{"compound": "non-crystalline SiO2 with 4.1 surface OH groups per square nanometer", "system": "reaction O-H* + TiI4 → O-TiI3* + HI, 1.45 nm² supercell", "method": "r2SCAN+rVV10", "remark": "not checked against measurements; one patch of a glass that a learned potential made; the slab has a lower form", "energy change of reaction from isolated reactants to adsorbed products [eV]": -0.73, "reaction energy to the fully separated products, referenced to the separated reactants [eV]": -0.48, "byproduct desorption energy, E_des [eV]": 0.24}
{"compound": "monoclinic (P21/c) HfO2 with Ni on 6.25% of the cation sites and compensating vacancies on 3.12% of the O sites", "system": "stress-free, one quasi-random Hf30Ni2O62 cell", "method": "r2SCAN+rVV10", "orientationally averaged static dielectric constant, clamped cell": 16.5, "smallest eigenvalue of the static ε_r tensor at zero strain change": 13.9, "intermediate principal component of the static permittivity tensor (clamped)": 17.3, "largest principal static relative permittivity ε^S": 18.4}
{"compound": "D024 HfPd3", "system": "r2SCAN-optimized geometry", "method": "r2SCAN + Boltzmann transport with a constant mean free path", "remark": "not checked against measurements", "transverse orbital magnetoresistance Δρ/ρ at Bλ = 100 T nm (averaged over three axes) [%]": 0.81, "transverse orbital magnetoresistance Δρ/ρ at Bλ = 1000 T nm (averaged over three axes) [%]": 37, "longitudinal orbital magnetoresistance Δρ/ρ at Bℓ = 100 T nm, averaged over three axes [%]": 0.13, "longitudinal orbital magnetoresistance Δρ/ρ at Bℓ = 1000 T nm, averaged over three axes [%]": 3.3}
{"compound": "zinc oxide", "space_group": "#186", "system": "hexagonal wurtzite, shear plane (0001), shear direction [2-1-10], cell otherwise free to deform", "method": "r2SCAN", "minimum Zn–O distance at maximum stress among atoms that are neighbors in the unstrained crystal [Å]": 1.96, "maximum Zn–O bond length at peak stress (bonds as defined in the unstrained crystal) [Å]": 2.00}
{"compound": "niobium arsenide", "space_group": "#109", "system": "free-standing 0.45 nm thick (112) film, asymmetric slab of 4 atomic layers, Nb-terminated top surface, T = 300 K, transport along [1-10]", "method": "PBEsol on rescaled r2SCAN geometries", "remark": "not checked against measurements", "conductance per unit width in the ballistic limit (Fermi energy shifted by -0.2 eV) [G₀/nm]": 2.79, "conductance per unit width in the ballistic limit (Fermi energy shifted by -0.1 eV) [G₀/nm]": 1.40, "conductance per unit width in the ballistic limit (Fermi energy shifted by +0.1 eV) [G₀/nm]": 0.878, "conductance per unit width in the ballistic limit (Fermi energy shifted by +0.2 eV) [G₀/nm]": 1.73}
{"compound": "non-crystalline HfO2 with 6.7 surface OH groups per square nanometer", "system": "H2O adsorbed on a full inhibitor layer of ethanethiol (bound by EtSH + OH* → C2H5S* + H2O; 3.3 per nm²), 1.19 nm² supercell", "method": "r2SCAN+rVV10", "remark": "one patch of a glass that a learned potential made; the reference surface relaxed to a lower form", "d(O_ads–Hf_surf), shortest [Å]": 2.45, "d(H_ads–O_surf), shortest [Å]": 2.25, "net Bader charge of the adsorbed molecule [e]": 0.02}
{"compound": "bare Ru(0001) surface", "system": "reaction Ru(PhEt)(Et-chd) → Ru(PhEt)* + Et-chd* (Ru(PhEt)(Et-chd) = (1-ethyl-1,4-cyclohexadiene)(ethylbenzene)ruthenium), 1.01 nm² periodic slab, gas held at 10 Pa", "method": "transition-state theory on optB88-vdW//r2SCAN+rVV10", "remark": "r2SCAN+rVV10 missed its lab check on sticking probabilities; a higher saddle may lie on the way; crowded by its periodic images; the adsorbed molecule has a nearly broken bond", "base-10 logarithm of the per-site net rate in s⁻¹ at 150 °C, assuming no competing reactions": 1.9, "base-10 logarithm of the per-site net rate in s⁻¹ at 250 °C, assuming no competing reactions": 3.9, "base-10 logarithm of the per-site net rate in s⁻¹ at 350 °C, assuming no competing reactions": 4.1, "base-10 logarithm of the per-site net rate in s⁻¹ at 450 °C, assuming no competing reactions": 4.0}
{"compound": "fully oxygen-covered TiN(111), with the O adatoms extending the N sublattice and a third of them carrying H", "system": "C atom (in C2H8N, which has no bond to the surface; bonded to 3 H and N; one of 2 alike) of reacted HNMe2 (turned into C2H8N (with H from the slab, with no bond to the surface)), surface coverage 1.08 nm⁻²", "method": "r2SCAN ΔSCF on r2SCAN+rVV10 geometries", "remark": "not checked against measurements; an idealized termination; other products may be lower", "initial-state part of the C 1s shift (relative to C bonded to 3 H and N in gaseous HNMe2, after adding the adsorbate-free surface's work function) [eV]": 1.75}
{"compound": "an isolated pair of neutral Fe and Xe atoms", "system": "lowest electronic state found, relative to the separate atoms", "method": "scalar-relativistic PBE0", "remark": "not checked against measurements", "interatomic potential energy U(r) at r = 0.3 Å [eV]": 8675.4, "interatomic potential energy U(r) at r = 0.35 Å [eV]": 5860.3, "interatomic potential energy U(r) at r = 0.4 Å [eV]": 4110.1, "interatomic potential energy U(r) at r = 0.45 Å [eV]": 2946.6, "interatomic potential energy U(r) at r = 0.5 Å [eV]": 2108.6, "interatomic potential energy U(r) at r = 0.6 Å [eV]": 1135.0}
{"compound": "a single Cu adatom on Rh(111) with a quarter monolayer of Cl", "method": "RPBE", "remark": "the same calculation in r2SCAN+rVV10 missed its lab check on metal adatoms; the adatom is metastable, as it's lower once it enters or rearranges the surface; the added element's arrangement is assumed", "E_ads (vs. isolated atom, negative = bound) [eV]": -2.627}
{"compound": "Mo(110) with half a monolayer of O adsorbed at three-fold hollows in a (2×1) pattern", "system": "C atom (in C2H6N; bonded to 3 H and N; one of 2 alike) of reacted ZrCp(NMe2)3 (split into C9H17N2Zr (on Mo and O) and C2H6N (on Mo)), surface coverage 0.89 nm⁻²", "method": "r2SCAN+rVV10", "remark": "other products may be lower", "distance from C to its nearest bonded H neighbour [Å]": 1.09, "longest C-H bond distance [Å]": 1.10, "internuclear distance of the carbon-nitrogen bond [Å]": 1.47, "Δz above the uppermost heavy atom of the adsorbate-free surface [Å]": 1.7}
{"compound": "beta-silicon nitride", "system": "C(i) center, charge +2, Cs symmetry, local vibrational mode: the 2nd highest of 2, in a phonon gap", "method": "PBEsol at r2SCAN's lattice", "remark": "its lab check passed, but had no case like this; the structure may be metastable in r2SCAN; may lie within the host's longitudinal optical band", "wave number within the harmonic approximation [1/cm]": 739}
{"compound": "surface reaction SiH3F* → SiH3* + F* on the Si-terminated MnP-type RhSi(011) surface (axes b < a < c)", "method": "rev-vdW-DF2", "remark": "not checked against measurements", "reaction energy at infinite separation of the adsorbed species [eV]": -0.96}
{"compound": "amorphous Ga-Zn oxide (Ga:Zn = 1:1)", "system": "O atom (bonded to 2 Ga and 1 Zn; 2.86 Å from the defect) at an O vacancy holding one H (charge -1; as H on metal; the missing O was bonded to 2 Ga and 2 Zn; nearest metals Ga at 1.5 Å, Ga at 1.6 Å, Zn at 1.9 Å, Zn at 2.4 Å and Zn at 2.9 Å)", "method": "LAK on r2SCAN geometries", "remark": "such values missed their lab check; a learned potential made the glass; metals trap two of the electrons, and in HSE06 such forms are almost never as stable as charge +1", "¹⁷O C_Q [MHz]": 4.28}
{"compound": "attack of two HF molecules in water that cleaves the Mo–O bond of MoO2(OH)-OMoO2OH (a molecular model of MoO3)", "system": "with 3 extra waters treated explicitly, 1 mol L⁻¹ preassembled etchant, metal first coordinates the incoming group", "method": "PBE0-D3(BJ)/SMD//B3LYP-D4", "remark": "this method missed its lab check; the metal has fewer neighbors than in many solids, so may react far more easily than its film; the metal may hold too few waters; ωB97M-V's barriers on metals are below measured ones; forms with a further bridge, which can be much lower, were left out", "ΔG‡(25 °C, largest rise from reactants or any earlier minimum) [kJ/mol]": 27.7, "log10(k_Eyring/s⁻¹) per bond at 25 °C with 1 mol/L pre-associated etchant": 7.9}
{"compound": "CrCp2 adsorbed on bare Cu(111)", "system": "molecular adsorption, coverage 1.14 nm⁻²", "method": "r2SCAN+rVV10", "Bader net charge on the adsorbed molecule or its fragments [e]": 0.33, "work function shift upon adsorption [eV]": -1.97, "adsorbate magnetic moment, Hirshfeld spin analysis, magnitude [Bohr magnetons]": 2.44}
{"compound": "fluorinated monoclinic HfO2(-111), with 18.3 F per nm²", "system": "reaction Hf(acac)* + F* + Hacac(g) → Hf(acac)2* + HF(g) at a top Hf atom (originally bonded to already come out onto the surface, 6.3 Å from its site, and has 6 F), in a rebuilt form of the surface, 1.31 nm² cell", "method": "ωB97M-V//r2SCAN+rVV10", "remark": "not checked against measurements; the surface has many rebuilt forms, and lower ones may exist; the surface is metastable, as it has a lower form", "ΔE_uptake of the ligand [eV]": -0.89}
{"compound": "gas-phase reaction Si(CH3)3(OCH3) + cyclo[CH2SiH2CH2SiH2] → Si(CH3)3(CH2SiH2CH2SiH2OCH3)", "system": "second reactant: a molecular model of a carbosilane ring of two Si; surface modeled: a low-k organosilicate", "method": "ωB97M-V//ωB97X-D3(BJ)", "remark": "not checked against measurements", "enthalpy of activation at 298 K (singlet pathway, from separated reactants) [kJ/mol]": 155.3}
{"compound": "bare Si(001)-2×1", "system": "band of the P-H stretch of PH2 bonded to Si (2 modes per cell) at the reacting site after the step PH3(g) → PH2* + H* (at the two atoms of one dimer (bare Si and bare Si)), cell area 2.4 nm²", "method": "PBEsol", "remark": "the product may have lower forms", "mean bond length ⟨r⟩ of the stretching bonds [Å]": 1.440}
{"compound": "gas-phase dissociative ionization e⁻ + n-C5H12 → CH3CH2CH2CH2CH2⁺ (rearranged) + H + 2 e⁻", "system": "parent molecule: pentane", "method": "B2GP-PLYP-D3(BJ)//ωB97X-D3(BJ)", "remark": "this method's mean absolute error is over its lab check's limit", "thermodynamic threshold energy at 0 K [eV]": 11.12}
{"compound": "wurtzite AlN with Mg on 25% of the cation sites and V on 12.5% of the cation sites", "system": "stress-free, one quasi-random Al30Mg12V6N48 cell", "method": "PBEsol", "remark": "the same calculation in r2SCAN+rVV10 missed its lab check; the gap is narrow, which makes responses unsure", "electromechanical coupling factor kt² [%]": 10.7}
{"compound": "melt-quenched amorphous InGaZnO4 (quench rate 3 K/ps)", "system": "O atom (bonded to 2 In, 1 Ga and 1 Zn at 2.02 to 2.20 Å), defect-free, melt-quenched sample 3", "method": "r2SCAN", "remark": "such values missed their lab check; a learned potential made the glass", "¹⁷O C_Q [MHz]": 3.10, "η_Q": 0.62}
{"compound": "AlB2-type BaGa2", "space_group": "#191", "system": "r2SCAN-optimized geometry", "method": "HSE06 + Boltzmann transport with a constant mean free path", "remark": "not checked against measurements", "transverse orbital magnetoresistance Δρ/ρ at Bλ = 100 T nm (averaged over three axes) [%]": 1.0, "transverse orbital magnetoresistance Δρ/ρ at Bλ = 1000 T nm (averaged over three axes) [%]": 23, "longitudinal orbital magnetoresistance Δρ/ρ at Bℓ = 100 T nm, averaged over three axes [%]": 0.21, "longitudinal orbital magnetoresistance Δρ/ρ at Bℓ = 1000 T nm, averaged over three axes [%]": 7.6}
{"compound": "wurtzite GaN with 16.7% Gd on the cation sublattice", "system": "(0001) layer, -2% biaxial strain, one quasi-random Ga40Gd8N48 structure, lowest polarization-inversion path found with no constraint on the path, 48 formula units", "method": "LDA", "remark": "not checked against measurements", "ferroelectric switching barrier [meV per formula unit]": 97.4}
{"compound": "single-layer WS2 stacked on polar single-layer CuInP2Se6", "system": "2×2/1×1 stacking, polar layer strained to match, polarization pointing toward WS2 on its Cu side", "method": "r2SCAN+rVV10", "remark": "not checked against measurements", "E_v(WS2) − E_v(polar layer) [eV]": -0.333, "top of the WS2 valence band referred to the vacuum level under the polar layer [eV]": -6.263, "conduction-band offset (CBO) of WS2 with respect to the polar layer [eV]": 0.036, "vacuum-aligned CBM of WS2 (vacuum reference below the polar layer) [eV]": -4.325}
{"compound": "In-doped wurtzite AlN (16.7% of cations replaced), dopants in full columns along [0001]", "system": "σ = 0, Al40In8N48 cell, uniform +P → layered hexagonal → −P switching", "method": "r2SCAN", "remark": "the same calculation in r2SCAN+rVV10 missed its lab check; real films switch at far lower fields", "homogeneous-switching coercive field from the path's steepest slope, forward [MV/cm]": 39.6, "intrinsic switching field from the maximum slope of the energy path, backward [MV/cm]": 39.5}
{"compound": "β-gallium(III) oxide", "system": "C(O)-N(O) pair, charge 0, spin 1/2, on the O site with 3 Ga at a mean 1.87 Å and the O site with 3 Ga at a mean 1.87 Å, about Cs symmetry, nucleus: Ga with 5 O at 1.94 to 2.10 Å and 1 N at 2.06 Å, 2.94 Å from the atom with the most spin", "method": "r2SCAN on HSE06 geometries", "remark": "this charge is never the stable one", "⁶⁹Ga quadrupolar coupling constant C_Q [MHz]": 13.7, "Voronoi spin population of the atom [electrons]": 0.000}
{"compound": "4H-silicon carbide", "space_group": "#186", "system": "Mn(Si) center, lowest-energy configuration for each charge state", "method": "DD-r2SCAN", "remark": "its two charges lie on unlike sites or axes; not checked against measurements", "acceptor ionization energy (0/−) [eV]": 1.80, "pressure coefficient of the (0/-1) transition level relative to the valence band maximum [meV/GPa]": 13, "rate of change with pressure of E_C − E_T for the (0/-1) level [meV/GPa]": -10}
{"compound": "gaseous TaF", "system": "name: tantalum monofluoride", "method": "ωB97X-D3(BJ)", "Hirshfeld partial charge on tantalum [e]": 0.19, "Hirshfeld partial charge on fluorine [e]": -0.19, "Hirshfeld ρ_s(Ta)": 2.00, "Hirshfeld ρ_s(F)": 0.00}
{"compound": "aqueous-phase reaction between HF and Sb(OH)2(OSb(OH)2) producing SbF(OH)2 and Sb(OH)3", "system": "1 M in pure H2O, no dissociation, no explicit solvent waters", "method": "PBE0-D3(BJ)/SMD//B3LYP-D4", "remark": "checked against only a few measurements; the continuum hydrates HF too weakly", "ΔG of reaction (25 °C) [kJ/mol]": -38.1}
{"compound": "ring ligand loss from adsorbed Ta(cyclo[CCHCHCHCH]) to give Ta* and cyclo[CCHCHCHCH]* on the Si termination of TaSi2(10-12)", "method": "harmonic transition-state theory on optB88-vdW//rev-vdW-DF2", "remark": "the same calculation in rev-vdW-DF2 missed its lab check on barriers", "log10 of the forward rate coefficient in s⁻¹ at 200 °C": -17.7, "log10 of the forward rate coefficient in s⁻¹ at 300 °C": -12.2, "log10 of the forward rate coefficient in s⁻¹ at 400 °C": -8.3, "log10 of the reverse rate constant in s⁻¹ at 300 °C, per site at unit coverages": 4.6}
{"compound": "aqueous cleavage of the Sn-O bond of Sn(OH)3-OGa(OH)2(H2O) (a cluster model of an oxide of In, Ga, Zn or Sn, such as IGZO or ITO) by acid hydrolysis with H3O⁺", "system": "3 additional explicit water molecules, 1 M etchant, hydrolysis", "method": "PBE0-D3(BJ)/SMD//B3LYP-D4", "remark": "this method missed its lab check; the change with temperature is unreliable; the metal has fewer neighbors than in many solids, so may react far more easily than its film; the metal may hold too few waters; ωB97M-V's barriers on metals are below measured ones; forms with a further bridge, which can be much lower, were left out", "log₁₀(k_TST/s⁻¹) per bond (80 °C, [etchant] = 1 M)": 7.8, "log₁₀(k_TST/s⁻¹) per bond (160 °C, [etchant] = 1 M)": 8.7}